First-principles data

compound  symmetry  functional  result  measured
lanarkite-type dilead molybdate  -  r2SCAN meta-GGA  lowest Γ-point phonon frequency excluding acoustic modes (imaginary reported as negative) 35.05 1/cm; orientationally averaged electronic relative permittivity ε_r,∞ 4.387; orientationally averaged refractive index in the long-wavelength limit 2.095  refractive index = 2.18 (single crystal, at 633 nm)
HfNbTi2O8 (hafnium niobium titanium oxide)  Pm  MACE-MPA-0 (machine-learned potential)  lowest Γ-point phonon frequency excluding acoustic modes (imaginary reported as negative) -50.91 1/cm  -